Computed values

aluminum adatom on platinum (111) / r2SCAN+rVV10 (remark: the program warned about an electronic state) / nearest Pt neighbor distance in the transition-state geometry of the most favorable hop: 2.33 Å / perpendicular height at the transition state for the most favourable hop, referenced to the clean surface's highest atom: 1.77 Å / Bader charge at the saddle point of the lowest-barrier hop: 1.47 e / unsigned Hirshfeld spin moment of the adatom in the transition state for the easiest hop: 0.00 Bohr magnetons